Simulation summary

formula, space group, system, functional, remark, result
"otherwise clean Si(001)-2×1, with its top layer of Ge", -, "reaction CH2* → CH* + H* (decomposition of an adsorbed fragment; the group's H moves to a surface Ge atom that is two bonds from its site) bridging the two atoms of one dimer (Ge and Ge), 2.36 nm² cell", rev-vdW-DF2//r2SCAN+rVV10, not checked against measurements, "energy of reaction 1.26 eV; reaction energy (to the product, at the best site found) 1.12 eV"
a-Al2O3-coated a-InGaZn4O7, -, "O atom (bonded to 1 H at 0.96 Å, 2 Zn at 1.96 to 2.07 Å and 1 In at 2.21 Å; bonded to the added H; 2.9 Å into the amorphous InGaZn4O7 from the interface) at Mg on Zn's site with added H (charge +1; 2.2 Å into the amorphous InGaZn4O7 from the interface) in a stack", HSE06, one small model of the interface, O IAO charge (ground state) -0.97 e
monoclinic hafnia, -, "Al_Hf–Zr_Hf center, charge 0, spin 1/2, about C1 symmetry, nucleus: Hf with 7 O at 2.04 to 2.29 Å, 2.29 Å from the atom with the most spin", DD-PBE0 on HSE06 geometries, "a lower, rearranged state exists", spin density integrated over the atom's Voronoi cell -0.011 electrons
(001)-oriented anatase TiO2 after surface hydroxylation (4.7 × 10¹⁴ terminal OH groups/cm²), -, "C atom (bonded to H, C and N; 2.3 Å above the adsorbate-free surface's top heavy atom) of intact adsorbed imidazole, surface coverage 0.78 nm⁻²", r2SCAN ΔSCF on r2SCAN+rVV10 geometries, not checked against measurements; the real surface's full reconstruction is left out, "core-level C 1s binding-energy shift (relative to C bonded to H, C and N in gaseous imidazole, 1.37 and 1.37 Å from its heavy neighbours) 0.27 eV; initial-state part of the C 1s shift (relative to C bonded to H, C and N in gaseous imidazole, 1.37 and 1.37 Å from its heavy neighbours) 1.50 eV; final-state (screening) part of the C 1s shift (relative to C bonded to H, C and N in gaseous imidazole, 1.37 and 1.37 Å from its heavy neighbours) -1.23 eV"
wurtzite zinc oxide, "P63mc, #186", "Cu_Zn–Li_Zn center, charge -1, spin 1/2, about Cs symmetry, nucleus: Zn with 4 O at 1.95 to 1.98 Å, 3.25 Å from the atom with the most spin", PBEsol on HSE06 geometries, the isotropic part lacks core polarization, ⁶⁷Zn isotropic hyperfine interaction A_iso 1.47 MHz; Zn-67 anisotropic HFCC A_dip (A∥ = A_iso + 2A_dip) 0.69 MHz
OH-terminated α-cristobalite SiO2(101) bearing 4.9 single Si–OH groups per square nanometer, -, "N atom (in C8H19MoN2S; bonded to C and Mo; one of 2 alike) of the adsorbed product of the step O-Mo(NtBu)2(NMe2)* + H2S → O-Mo(NtBu)2(SH)* + HNMe2 (earlier: Mo(NtBu)2(NMe2)2 binds at O-H and loses NMe2 as HNMe2), surface coverage 0.61 nm⁻²", r2SCAN ΔSCF on r2SCAN+rVV10 geometries, "its lab check passed, but had no case like this; the product may have lower forms", BE(N 1s) relative to E_vac of the surface prior to adsorption (single-line experimental calibration) 402.98 eV
a shorted capacitor of polar (Pca21) ZrO2 (001) between Mo(110) electrodes, -, "8 cation planes thick, bcc Mo strained to fit the film, abrupt single-domain model, polarization counted from cubic fluorite, with 1 O added for each outermost cation at its top interface, polarized away from the top interface", PBEsol on r2SCAN+rVV10 geometries, not checked against measurements, out-of-plane electric field in the film (negative when opposite to the polarization) -1.3 MV/cm
"diamond (111) capped by a monolayer of H, one on each top C", -, "Hf atom (in C6H18HfN3; bonded to 3 N, and to C of the surface) of the adsorbed product of the step C-H* + Hf(NMe2)4 → C-Hf(NMe2)3* + HNMe2, surface coverage 1.14 nm⁻²", HSE06 ΔSCF on r2SCAN+rVV10 geometries, "its lab check passed, but had no case like this; its calibration, in a metal, may not carry over; the product may have lower forms; less sure, as electrons probably drifted into a level that the hole pulls down; less sure for a transition metal in a compound", BE(Hf 4f7/2) relative to E_vac of the surface prior to adsorption (single-line experimental calibration) 19.96 eV